Computed values

[r2SCAN meta-GGA] WAlO4 (Cmmm), +1% biaxial strain in the (001) plane: longest distance from Al to its first shell of neighbours = 1.917 Å, strain normal to the (001) plane = -0.620 %
[r2SCAN meta-GGA] monoclinic Ga2Al3O8 (C2/m, No. 12), ε_biax = +1% in the (010) plane: longest distance from Al to its first shell of neighbours = 1.957 Å, strain normal to the (010) plane = -0.605 %
[DFT (PBEsol)] orthorhombic Al2BAs3 (Imm2, No. 44), ε_biax = -0.5% in the (100) plane: longest distance from Al to its first shell of neighbours = 2.451 Å, strain normal to the (100) plane = 0.272 %
[r2SCAN meta-GGA] orthorhombic Hf2ZrGa3Al6 (Fmmm, No. 69), under 4 GPa: longest distance from Al to its first shell of neighbours = 2.954 Å, change in volume = -3.239 %
[r2SCAN meta-GGA] Sc2Ru2Al (Immm), +0.8% biaxial strain in the (001) plane: longest distance from Al to its first shell of neighbours = 2.561 Å, strain normal to the (001) plane = -0.753 %
[r2SCAN meta-GGA] monoclinic In2Al2N3As (Pm, No. 6), ε_biax = -1% in the (001) plane: longest distance from Al to its first shell of neighbours = 1.974 Å, strain normal to the (001) plane = 0.789 %
[r2SCAN meta-GGA] orthorhombic MgCuAl (Imma, No. 74), under 20 GPa: longest distance from Al to its first shell of neighbours = 2.466 Å, change in volume = -14.56 %
[HSE06 hybrid DFT] orthorhombic ordered In0.8Al0.2P0.8As0.2 (Imm2, No. 44), ε_biax = +3% in the (010) plane: longest distance from Al to its first shell of neighbours = 2.489 Å, strain normal to the (010) plane = -1.745 %